{"formula": "a single Ta adatom on Cu(100) under 3% of biaxial tension", "xc": "r2SCAN+rVV10", "remark": "this method missed its lab check on metal adatoms; functionals disagree on its spin; one such structure, met by chance", "E_ads relative to the isolated atom, incorporated or surface-restructured configuration [eV]": -6.180}
{"formula": "Zr/Au(111) (single adatom)", "xc": "r2SCAN+rVV10", "remark": "this method missed its lab check on metal adatoms; one such structure, met by chance", "E_ads relative to the isolated atom, incorporated or surface-restructured configuration [eV]": -6.302}
{"formula": "Ru/Ag(100), single adatom at a close-packed step", "xc": "r2SCAN+rVV10", "remark": "this method missed its lab check on metal adatoms; one such structure, met by chance", "E_ads relative to the isolated atom, incorporated or surface-restructured configuration [eV]": -3.839}